crystal & symmetry & system & functional & calculated band gap [eV] & expt. \\
\hline
GaBP$_{2}$ & P3m1 & +1.6% biaxial strain in the (10-10) plane & sX-LDA & 0.42 & - \\
HfZr$_{2}$SiO$_{8}$ & P$\bar{4}$2m & - & DFT-HSE06 & 5.51 & - \\
tetragonal Cu$_{2}$CdGeSe$_{4}$ & - & -3.6% biaxial strain in the (001) plane, other dimensions held & evGW0@r2SCAN & 0.77 & unstrained Cu2CdGeSe4 (stannite, I-42m): band gap = 1.29 eV (300 K, indirect) \\
ordered Mg$_{0.8}$Zn$_{0.2}$Se & R$\bar{3}$m & - & DFT-r2SCAN & 1.50 & - \\
CdIn2Te2Se2 & C2 & - & DFT-HSE06 & 1.53 & - \\
Ca$_{3}$BPO$_{3}$ & P6$_{3}$/mmc & - & DFT-HSE06 & 3.30 & - \\
TaTiW$_{6}$ & Cmmm & - & DFT-HSE06 & 0.00 & - \\
LaScP2 & P4/mmm & - & DFT-HSE06 & 0.00 & - \\